First-principles data

rev-vdW-DF2 gives the reaction AlH2F* → AlH2* + F* on Al-terminated Ni2Al3(10-11) an Al-F bond length in the transition state (breaking bond) of 3.03 Å, a magnitude of the imaginary vibrational wavenumber at the saddle point, slab kept rigid of 92 1/cm, a total net Bader charge of the adsorbed species in the TS geometry of -1.44 e and a ZPVE correction to the forward barrier height of -0.02 eV.